Calculated properties

r2SCAN on r2SCAN+rVV10 geometries run on OH-terminated amorphous HfO₂ (6.7 OH nm⁻²), surface Hf atom (bonded to 6 O, and to Cl of the adsorbate; 3.3 Å below the adsorbate-free surface's top heavy atom) beside intact adsorbed GaCl3, coverage 0.84 × 10¹⁴ cm⁻² (remark: one small patch, and a learned potential made the glass; a bond of the surface opens) finished: ground-state QTAIM charge of Hf = 2.60 e, Hf Bader charge (core-hole state, incl. hole charge) = 2.73 e